Calculations on the F_O defect in a-In-Ga-O (In/Ga = 2/1) (averaged over 6 sites with the defect anion coordinated by 2 In and 1 Ga, E_F at the CBM, referenced to ½F₂ and ½O₂) with HSE06 (remark: a learned potential made the glass; not checked against measurements) yield a formation energy (charge +1) of -1.00 eV.

With r²SCAN+rVV10, we obtain for rs-MgO (16-f.u. supercell, 4 Mg replaced with Ba) (one special quasirandom structure, stress-free) (remark: not checked against measurements; the rock-salt cell is probably only metastable; the rock-salt cell is partly reconstructed) an energy relative to 0.75 rock-salt MgO + 0.25 rock-salt BaO of 562.2 meV per formula unit.

Calculations on gaseous YHEt (name: ethylhydridoyttrium) with ωB97M-V//ωB97X-D3(BJ) (remark: not checked against measurements) yield an adiabatic electron affinity of 0.87 eV.

Calculations on the gas-phase reaction Hf(CH3O)(MeCp)2(CH3) + Si(NH2)4 → Hf(NHSi(NH2)3)(MeCp)2(CH3) + CH3OH (second reactant: a molecular model of an amino group; surface modeled: silicon nitride) with ωB97M-V//ωB97X-D3(BJ) (remark: not checked against measurements) yield a reaction enthalpy at 298 K of 56.0 kJ/mol, a Gibbs energy of reaction at 100 °C and 1 bar of 62.3 kJ/mol, a Gibbs energy of reaction at 200 °C and 1 bar of 64.4 kJ/mol, a Gibbs energy of reaction at 300 °C and 1 bar of 66.6 kJ/mol and a Gibbs energy of reaction at 400 °C and 1 bar of 68.8 kJ/mol.

With rev-vdW-DF2, we obtain for Cr(CO)₆ on the bare molybdenum (110) surface (undissociated, 0.89 molecules/nm²) a shortest bond from adsorbate C to surface Mo of 2.14 Å.

Calculations on aqueous [TiO(C2H3O2)(OH)3(H2O)]²⁻ (distorted octahedral, singlet, ligand bound by 1 carboxyl O; ligand, in any protonation state: acetate) with ωB97M-V/SMD//B3LYP-D4 with no outer waters yield an intrinsic atomic orbital charge on Ti of 1.34 e, an intrinsic atomic orbital charge on the acetate ligand of -0.76 e, a mean intrinsic atomic orbital charge per hydroxide ligand of -0.59 e, an intrinsic atomic orbital charge on the water ligand of 0.00 e, an intrinsic atomic orbital charge on the oxo ligand of -0.82 e and an intrinsic atomic orbital charge on the most positive H of 0.404 e.

With r²SCAN on r²SCAN+rVV10 geometries, we obtain for the reaction Si-C + NH3 → Si-NH2 + H-C of one molecule with one Si-C bond in amorphous silicon oxycarbide with 9% C and no H (modelled as Si42C10O64) (at one 1.89 Å bond picked as typical, with the attacked Si bonded to 2 O and 2 C, and the leaving C to 4 Si at angles of 84°, 103° and 112° to the bond) (remark: barely checked against measurements; the glass is a bond-switching model; probably about 0.2 eV too low, to judge by coupled cluster on molecules) a transition-state energy (relative to the free gas and the empty glass) of 3.77 eV.

With ωB97M-V/SMD//B3LYP-D4, we obtain for the second intermediate in the aqueous cleavage of the Ge-O bond of GeCl(OH)2-OGeH3 (a cluster model of GeO2) by HF2⁻ (3 further explicit waters, etchant at 1 mol/L, associative path; at this point: adduct) a Ge-O Wiberg bond order (bond to the leaving group) of 0.42, an intrinsic atomic orbital charge on the central Ge of 1.61 e, an intrinsic atomic orbital charge on the leaving O of -0.81 e and a Ge-F Wiberg bond order (new bond) of 0.51.

Calculations on t-ZrO₂ (P42/nmc) (in-plane lattice fixed to the polar phase's (111) plane at 0% biaxial strain, most stable orientation of this phase) with r²SCAN+rVV10 yield a mean Born effective charge of Zr of 5.45 e and a mean Born effective charge of O of -2.72 e.

With PBEsol, we obtain for Mo_6/β-Mo₂N(001) (bare surface) (putative global minimum, unreacted with the surface) (remark: the same calculation in r2SCAN+rVV10 missed its lab check; rests on an intact structure that is metastable against reacting with the surface) an energy to split into adsorbed clusters of 4 and 2 atoms of 1.61 eV and an energy to split into adsorbed clusters of 3 and 3 atoms of 2.12 eV.

With RPBE on r²SCAN geometries, we obtain for slip by 1/2[1-10] on the (001) plane in orthorhombic TiGe₂ (Fddd, orthorhombic) (cut between planes with d = 2.19 Å, axes chosen so that c > a > b) (remark: not checked against measurements) a unstable stacking fault energy (relaxed only along the normal) of 1023 mJ/m².

With HSE06 on r²SCAN+rVV10 geometries, we obtain for an SnS-type monolayer of SnSe (at -1% biaxial strain, uniform polarization reversal at fixed lattice) (remark: not checked against measurements; not at this method's own saddle) a switching barrier of 45.64 meV per 4-atom cell.

Calculations on a surface Al atom (bonded to 3 O, and to O of the adsorbate; 0.2 Å above the adsorbate-free surface's top heavy atom) beside intact adsorbed N2O on bare alpha-Al₂O₃ (0001) (coverage = 0.73/nm2) with PBEsol ΔSCF on r²SCAN+rVV10 geometries yield a core-level Al 2p3/2 binding-energy shift (relative to the substrate's own line) of 0.36 eV.

With PBE0-D3(BJ), we obtain for the gas-phase reaction SnH2(OMe2) → SnH2 + Me2O a Sn-O distance to the leaving ligand in the reactant of 2.372 Å, a total Wiberg-Mayer bond order to the leaving ligand of 0.30, a relaxed force constant of the bond that breaks of 56 N/m, a Bader charge on the leaving ligand in the reactant of 0.04 e and an electronic dissociation energy to unrelaxed fragments of 74 kJ/mol.

Calculations on an iridium interstitial defect (Irᵢ) in β-Si₃N₄ (most favourable atomic arrangement for each defect charge) with DD-r²SCAN (remark: the supercell may bias an open shell's anisotropy; not checked against measurements) yield a slope of the formation energy with tensile biaxial strain in the (001) plane (charge 0) of -88 meV/%, a slope of the formation energy with tensile strain under uniaxial stress along [100] (charge 0, minimum over orientations) of -38 meV/% and a slope of the formation energy with tensile strain under uniaxial stress along [100] (charge 0, maximum over orientations) of -10 meV/%.

With r2SCAN, we obtain for a (2 1 1) slab of cubic NaCl (Fm-3m, cubic) (bulk cleaved between layers separated by 1.14 Å, 16.0 Å slab with Na and Cl in each outermost layer, after relaxation in the 1×1 cell, Na lying 0.85 Å inward of the outermost atom) an outward displacement from the bulk site of -0.08 Å, a lateral displacement from the bulk site of 0.13 Å, a Bader charge of 0.88 e and a shortest Na-Cl distance of 2.604 Å.